compound; space group; system; experimental value; functional; result
ThFeSi; P4/nmm; -; -; DFT (r2SCAN); calculated band-gap energy 0.00 eV
Cu₂Mn₂WTe₆; No. 113; -; -; r2SCAN+rVV10; heat of formation -0.23 eV atom⁻¹
Co₃RhIn₄(321) slab; No. 229; -; -; DFT (r2SCAN); surface energy γ 1.29 J m-2
W₂RuC; No. 194; -; -; DFT (r2SCAN); "calculated density 15.66 g cm⁻³; energy relative to competing phases 233 meV per atom; cohesive energy 7.33 eV atom⁻¹; N(EF) 0.57 per eV per atom"
PdHf2O6; Pca21; -; -; DFT (r2SCAN); "calculated density 9.26 g cm⁻³; energy relative to competing phases 48 meV per atom; cohesive energy 6.40 eV atom⁻¹"
V₄CrGa₃; No. 123; -; -; DFT (r2SCAN); "largest local moment 2.09 Bohr magnetons; μ0M 0.00 T; magnitude of the spin polarization at the Fermi level 0.00 %"
B8 BaO; -; -; -; DFT (r2SCAN); V/N 20.5 Å^3/atom
Hf₂Si; No. 62; -; Hf2Si (tetragonal, I4/mcm): density 11.7 g/cm³ (calculated from lattice constants); DFT (r2SCAN); "calculated density 11.24 g cm⁻³; energy relative to competing phases 164 meV per atom; cohesive energy 6.42 eV atom⁻¹; N(EF) 0.75 per eV per atom"
CrSn; No. 146; -; -; DFT (r2SCAN); "shear modulus G 21 GPa; elastic modulus (E) 57 GPa"
VMn6C3; P63mc; double counting: fixed, bands: pbesol, kelvin: 600; -; PBEsol+DMFT at 600 K with a fixed double counting, paramagnetic; "Eg (DMFT, paramagnetic) 0.0 eV; DMFT mass enhancement 2.27; DMFT Sommerfeld coefficient Cel/T per formula unit 66.2 mJ/(mol K²); largest long-lived local moment along one axis in paramagnetic DMFT 1.14 Bohr magnetons; largest instantaneous local magnetic moment along one axis from DMFT 2.33 Bohr magnetons"
Zn₃Sc₂N₄; No. 164; -; -; DFT (r2SCAN); calculated lowest direct bandgap 0.46 eV
Sr₄Ca₄Ti₃Ge₅O₂₄(001) slab; No. 1; -; -; DFT (r2SCAN); surface energy γ 1.23 J m-2
In₂Sn₂O₅; No. 11; -; -; r2SCAN+rVV10; heat of formation -1.58 eV atom⁻¹
LuInF6; Fm-3m; (210) surface; -; DFT (r2SCAN); surface energy γ 0.82 J m-2
SnNbO₃; No. 227; -; -; r2SCAN+rVV10; V/N 14.5 Å^3/atom
GaSnTaO₆; No. 149; -; -; r2SCAN+rVV10; heat of formation -2.40 eV atom⁻¹
LaMg₃N₃; No. 62; spin polarization neglected; -; DFT (r2SCAN); heat of formation -0.96 eV atom⁻¹
Bi₂UO₆; No. 71; -; -; DFT (r2SCAN); net magnetic moment μ 0.00 Bohr magnetons per atom
CaAg₂WS₄; No. 2; -; -; DFT (r2SCAN); net magnetic moment μ 0.00 Bohr magnetons per atom
Nb₂SiO₇; No. 3; -; -; r2SCAN+rVV10; calculated band-gap energy 3.12 eV
RuPd₃P₅; No. 15; -; -; r2SCAN+rVV10; V/N 15.7 Å^3/atom
Cu8Os4Ta3NbO24; R-3; -; -; r2SCAN+U; V/N 10.8 Å^3/atom
Co2Rh3Ge3; Pbam; -; -; DFT (r2SCAN); heat of formation -0.26 eV atom⁻¹
CaHg2O3; C2/c; -; -; r2SCAN+rVV10; V/N 15.6 Å^3/atom